1. clean (111) surface of platinum, surface Pt atom (bonded to 9 Pt, and to Si of the adsorbate; 0.1 Å above the adsorbate-free surface's top heavy atom) beside reacted SiH4 (split into SiH (on Pt) and 3 × H (on Pt)), surface concentration Γ = 0.94 nm⁻²: PBEsol ΔSCF on r²SCAN+rVV10 geometries (remark: its lab check passed, but had no case like this; other products may be lower) Pt 4f7/2 BE (vs. EF, one-point calibration to experiment) 71.38 eV, ΔBE(Pt 4f7/2) vs. the substrate peak 0.32 eV
2. amorphous Al₂O₃ surface at a coverage of 7.2 OH per nm², Pt atom (in a molecule with no bond to the surface; bonded to 8 C) of intact adsorbed Pt(MeCp)Me3, surface concentration Γ = 0.90 nm⁻²: HSE06 ΔSCF on r²SCAN+rVV10 geometries (remark: its lab check passed, but had no case like this; one small patch, and a learned potential made the glass; the surface is metastable, as it has a lower form; its calibration, in a metal, may not carry over; less sure for a transition metal in a compound) Pt 4f7/2 binding energy (referenced to the vacuum level of the adsorbate-free surface, calibrated to one measured line) 78.39 eV